DFT results

According to r2SCANh, triclinic MgCdZn₂Si₃As₆S (space group #1) has a ΔE_f of -0.43 eV per atom.
According to r2SCAN+U, FeAl2(PO4)3 (space group R3c) has a ΔE_f of -2.62 eV per atom.
According to r2SCAN+rVV10, orthorhombic Ca₂PbS₃ (space group #63) has a ΔE_f of -1.86 eV per atom.
According to r2SCAN, cubic Ti₄ReOs₃ (space group #229) has a ΔE_f of -0.73 eV per atom.